DFT results

Compound & Space group & Case & Theory & Remark & Highest zone-center phonon frequency [cm-1] \\
\hline
Ba5Te3SSe & Cm & +3.6% shear strain between [001] and [010] & r²SCAN & without LO-TO splitting & 175 \\
monoclinic Ba₂N₂Br & C2/c & uniaxially strained by -1.6% along [100] & PET-MAD-S 1.6 (machine-learned potential) & without LO-TO splitting & 1349 \\
trigonal CdAl₂SnO₆ & P3̄m1 & - & r²SCAN+D3(BJ) & without LO-TO splitting & 932 \\
hexagonal Ti₂AgZnGa₂ & P6̄m2 & under 12 GPa & PET-OMAD-S (machine-learned potential) & without LO-TO splitting & 289 \\